{"formula": "Al2LaPtRh", "sg": "P4/nmm", "case": "(100) facet, 6.5 Å thick layer", "xc": "r2SCAN", "mean nearest-neighbour (NN) spacing [Å]": 2.572, "distance between the top and bottom atomic planes of the slab [Å]": 4.747, "minimum interatomic distance [Å]": 2.380}
{"formula": "LaO4Sb", "sg": "I41/a", "xc": "MACE-MPA-0 (machine-learned potential)", "single-crystal elastic constant C44 [GPa]": 33.19, "polycrystalline Poisson's ratio ν (Hill average)": 0.396, "longitudinal wave speed cL in a polycrystal [km/s]": 4.965, "aggregate shear-wave velocity VS [km/s]": 2.059, "θD from elastic constants [K]": 283.2}
{"formula": "AsClTe", "sg": "P3m1", "xc": "HISS", "me* [m_e]": 0.21}
{"formula": "Ge4K2Rb5SrZn4", "sg": "P1", "case": "near configuration", "xc": "PBEsol", "remark": "doubtful: the reference from which the result counts may be unsound", "binding energy Eb of the defect pair (negative for attraction) [eV]": -0.122}
{"formula": "NbTi5", "sg": "Amm2", "case": "(010) facet, 9.8 Å thick layer", "xc": "PBEsol", "surface energy σ [J/m²]": 2.0}
{"formula": "Pt5RuTi2", "sg": "Pbam", "xc": "r2SCAN", "DOS near EF (about ±0.4 eV) [states/eV per atom]": 0.502}
{"formula": "BaNiO8Se2", "sg": "R-3", "case": "Vac_O (q = 0) (4-fold site), supercell size: 36 atoms, reference: pure elements", "xc": "r2SCAN", "defect formation energy [eV]": 1.5}
{"formula": "Bi2I2SSe", "case": "Te_I (site 2 of 2) in a sheet, 1/12 substitution", "xc": "HSE06", "calculated largest gap near EF [eV]": 1.563, "calculated ε(lowest unoccupied) − ε(highest occupied) [eV]": 0.668, "M_tot per cell [μB]": 1, "maximum site-projected spin moment [μB]": 0.438}
{"formula": "I6Li2Se", "sg": "R-3", "xc": "MACE-MPA-0+D3(BJ) (machine-learned potential)", "remark": "without LO-TO splitting", "ω_max(Γ) [cm-1]": 241}
{"formula": "Au5La4Y", "sg": "P4/mmm", "xc": "SevenNet-0 (machine-learned potential)", "atomic volume [Å^3/atom]": 26}
{"formula": "SrLa5In6", "sg": "Immm", "case": "(001) surface, 8.3 Å film", "xc": "HSE06", "calculated band-gap energy [eV]": 0.0}
{"formula": "C2Hf4Si", "sg": "Cmcm", "xc": "PBEsol", "atomic volume [Å^3/atom]": 15}
{"formula": "LaYSbBi", "sg": "R3m", "case": "Se substituting for Sb, 1 in 7", "xc": "N12", "DOS near EF (about ±0.4 eV) [states/eV per atom]": 0.247}
{"formula": "Mg3RuSc4", "sg": "P4/mmm", "case": "(110) facet, 4.5 Å thick layer", "xc": "r2SCAN", "work function φ [eV]": 3.4}
{"formula": "NbSe8W3", "sg": "Pmm2", "case": "I_Se (site 2 of 4), 1/16 substitution", "xc": "r2SCAN+D3(BJ)", "substitution energy [eV]": 1.2}
{"formula": "In2Al3Sb5", "sg": "I-4m2", "case": "(100) surface, 6.7 Å film", "xc": "MGGAC", "calculated band-gap energy [eV]": 0.5}
{"formula": "GaHf3N2", "sg": "P63/mmc", "case": "B_i (q = 0), 48-atom simulation cell", "xc": "r2SCAN", "DOS near EF (about ±0.4 eV) [states/eV per atom]": 0.272}
{"formula": "ordered ZnIn1.5Al0.5O4", "sg": "R-3m", "case": "Pb_In, 1/6 substitution", "xc": "r2SCAN", "substitution energy [eV]": 3.2}
{"formula": "Ba2GaPd4Sb3", "sg": "P-4m2", "case": "Ga_Pd (q = 0) (site 2 of 3), supercell size: 30 atoms, reference: pure elements", "xc": "PBEsol", "defect formation energy [eV]": 0.5}
{"formula": "Cu4Ni", "sg": "I4/mmm", "xc": "EAM (force field)", "remark": "without LO-TO splitting", "ω_max(Γ) [cm-1]": 252}
{"formula": "CN5Nb2Ti4", "sg": "C2/m", "xc": "r2SCAN", "heat of formation [eV/atom]": -1.6}
{"formula": "RuTlF6", "sg": "R-3m", "case": "(11-20) surface, 7.7 Å film", "xc": "r2SCAN", "calculated band-gap energy [eV]": 1.7}
{"formula": "PPdS", "sg": "Pbcn", "case": "2D sheet, 1L", "xc": "HSE06+D3", "calculated lowest direct bandgap [eV]": 2.341, "measured": "bulk PPdS (Pbcn): optical gap 1.38 eV (single crystal, 298 K, optical transmission)"}
{"formula": "Bi4O4Se3", "sg": "Amm2", "xc": "PBEsol+D3(BJ)", "calculated band-gap energy [eV]": 0.4}
{"formula": "Sr2Ta2O7", "sg": "C2/m", "case": "(110) surface, 5.6 Å film", "xc": "PBEsol", "surface energy σ [J/m²]": 0.7}
{"formula": "FePd2Ni5", "sg": "I4/mmm", "xc": "PBEsol+SOC", "net magnetic moment μ [μB/atom]": 0.8}
{"formula": "scheelite-type BaMoO4", "sg": "I41/a", "case": "Au_Mo, 1/4 substitution", "xc": "HSE06", "calculated ε(lowest unoccupied) − ε(highest occupied) [eV]": 1.793, "M_tot per cell [μB]": 3, "maximum site-projected spin moment [μB]": 0.757}
{"formula": "Sb2Se2Te", "sg": "R3m", "case": "Ge_Te, 1/7 substitution", "xc": "r2SCAN+D3(BJ)", "calculated largest gap near EF [eV]": 0.259, "calculated ε(lowest unoccupied) − ε(highest occupied) [eV]": 0.024}
{"formula": "AgCaLaSi3", "sg": "Fmmm", "case": "Si_i (q = 0), 24-atom simulation cell", "xc": "r2SCAN", "displacement d_max of the most displaced host atom [Å]": 1.140}
{"formula": "beta-B3Si", "case": "Pd_B (site 2 of 4), 1/24 substitution", "xc": "PBEsol", "substitution energy [eV]": 3.8}
{"formula": "CuPt6Zr", "sg": "P4/mmm", "case": "Cu_Pt (q = 0) (next to 4 Cu and 8 Pt), supercell size: 32 atoms, reference: pure elements", "xc": "r2SCAN", "defect formation energy [eV]": 0.1}
{"formula": "BrCa2N", "sg": "R-3m", "case": "(11-20) facet, 5.5 Å thick layer", "xc": "LDA", "calculated band-gap energy [eV]": 0.5}